crystal & symmetry & case & method & remark & result \\
\hline
orthorhombic intermetallic Mg$_{14}$ZrSn & No. 38 & - & MS2 & - & electronic DOS in a window of about ±0.4 eV centered on the Fermi energy 0.482 states/eV per atom \\
La2MgIn9 & P-3m1 & -1.5% biaxial strain in the (0001) plane & r²SCAN+rVV10 & - & electronic DOS in a window of about ±0.4 eV centered on the Fermi energy 0.436 states/eV per atom \\
cubic Hf$_{4}$Co$_{7}$Ge$_{6}$ (hafnium cobalt germanide) & No. 229 & - & DFT (PBE) & - & electronic DOS in a window of about ±0.4 eV centered on the Fermi energy 0.483 states/eV per atom \\
hexagonal Laves phase YOs$_{2}$ & - & - & AM05 & - & electronic DOS in a window of about ±0.4 eV centered on the Fermi energy 0.934 states/eV per atom \\
tetragonal SnGe$_{2}$O$_{3}$ & No. 123 & - & DFT (PBEsol) & - & electronic DOS in a window of about ±0.4 eV centered on the Fermi energy 0.270 states/eV per atom \\
MnPtAgPb & P-43m & - & DFT (PBE) & - & electronic DOS in a window of about ±0.4 eV centered on the Fermi energy 0.440 states/eV per atom; spin polarisation near the Fermi level -20.08 %; highest spin magnetic moment among all atomic sites 3.838 μ_B \\
hexagonal Ti$_{3}$C$_{2}$Ge & No. 194 & +1.5% biaxial strain in (0001), no Poisson relaxation & DFT (PBE) & - & electronic DOS in a window of about ±0.4 eV centered on the Fermi energy 0.312 states/eV per atom \\
AuGaTe2 & I4/mcm & - & rSCAN & - & electronic DOS in a window of about ±0.4 eV centered on the Fermi energy 0.463 states/eV per atom \\
PtAl & P4/mmm & - & DFT (PBE) & - & electronic DOS in a window of about ±0.4 eV centered on the Fermi energy 0.333 states/eV per atom \\
tetragonal VSi$_{5}$C$_{6}$ & No. 115 & +2.25% axial strain in the [001] direction & r2SCAN meta-GGA & - & electronic DOS in a window of about ±0.4 eV centered on the Fermi energy 0.209 states/eV per atom \\
trigonal Hf$_{3}$Mo$_{3}$C$_{2}$N$_{4}$ & No. 164 & pressure: 5 GPa & DFT (PBE) & - & electronic DOS in a window of about ±0.4 eV centered on the Fermi energy 0.437 states/eV per atom \\
Ba2Mn2Sb2O & P63/mmc & - & DFT (PBE) & not the ground state & electronic DOS in a window of about ±0.4 eV centered on the Fermi energy 0.419 states/eV per atom; spin polarisation near the Fermi level -24.18 %; highest spin magnetic moment among all atomic sites 4.061 μ_B \\
trigonal intermetallic TiTaW$_{2}$ & No. 164 & -1% axial strain in the [11$\bar{2}$0] direction & LAK & - & electronic DOS in a window of about ±0.4 eV centered on the Fermi energy 0.966 states/eV per atom; energy relative to the unstrained structure 0.752 meV per atom; uniaxial stress (+ tensile, − compressive) -1.457 GPa \\
rhombohedral RuCo$_{2}$NiSi$_{8}$ (ruthenium cobalt nickel silicide) & No. 160 & -4.5% axial strain along [11$\bar{2}$0] at fixed cross-section & r2SCAN meta-GGA & - & electronic DOS in a window of about ±0.4 eV centered on the Fermi energy 0.269 states/eV per atom; energy relative to the unstrained structure 25.11 meV per atom; uniaxial stress (+ tensile, − compressive) -13.80 GPa \\
AuPdSn2 & P3m1 & - & DFT (PBEsol) & - & electronic DOS in a window of about ±0.4 eV centered on the Fermi energy 0.376 states/eV per atom \\
monoclinic ZrTi$_{5}$N$_{6}$ (zirconium titanium nitride) & No. 12 & - & MS2 & - & electronic DOS in a window of about ±0.4 eV centered on the Fermi energy 0.400 states/eV per atom \\
trigonal Mo$_{4}$Cr$_{4}$CN$_{7}$ & No. 156 & (0001) plane strained biaxially by +1% & DFT (PBE) & doubtful & electronic DOS in a window of about ±0.4 eV centered on the Fermi energy 0.599 states/eV per atom; energy relative to the unstrained structure 3.755 meV per atom; mean biaxial stress (tension positive) 6.434 GPa \\
trigonal SnPb$_{5}$C$_{4}$Ge$_{2}$ & No. 156 & pressure: 2 GPa & DFT-LDA & - & electronic DOS in a window of about ±0.4 eV centered on the Fermi energy 0.194 states/eV per atom \\
trigonal intermetallic NbMoAl$_{10}$ & No. 149 & - & vdW-DF-cx & doubtful & electronic DOS in a window of about ±0.4 eV centered on the Fermi energy 0.325 states/eV per atom \\
trigonal Ta$_{3}$Mo$_{3}$C$_{4}$Si$_{2}$ & No. 164 & - & DFT (PBE) & - & electronic DOS in a window of about ±0.4 eV centered on the Fermi energy 0.540 states/eV per atom \\
orthorhombic NbW$_{2}$MoSe$_{8}$ (niobium tungsten molybdenum selenide) & No. 25 & - & TPSS & - & electronic DOS in a window of about ±0.4 eV centered on the Fermi energy 0.263 states/eV per atom \\
trigonal Hf$_{3}$TiAl$_{2}$C$_{2}$ (hafnium titanium aluminum carbide) & No. 164 & +1.5% biaxial strain in (0001), no Poisson relaxation & r2SCAN meta-GGA & - & electronic DOS in a window of about ±0.4 eV centered on the Fermi energy 0.306 states/eV per atom; mean biaxial stress (tension positive) 5.325 GPa \\
hexagonal ZrWN$_{2}$ (zirconium tungsten nitride) & No. 174 & -1.5% biaxial strain in (10$\bar{1}$0), no Poisson relaxation & AM05 & - & electronic DOS in a window of about ±0.4 eV centered on the Fermi energy 0.147 states/eV per atom; energy relative to the unstrained structure 12.20 meV per atom; mean biaxial stress (tension positive) -11.72 GPa \\
TiCo6Ge3Si3 & P3m1 & -3% biaxial strain in the (0001) plane, other dimensions held & DFT (PBEsol) & - & electronic DOS in a window of about ±0.4 eV centered on the Fermi energy 0.678 states/eV per atom; spin polarisation near the Fermi level -0.57 %; highest spin magnetic moment among all atomic sites 0.153 μ_B; energy relative to the unstrained structure 33.53 meV per atom; mean biaxial stress (tension positive) -16.34 GPa \\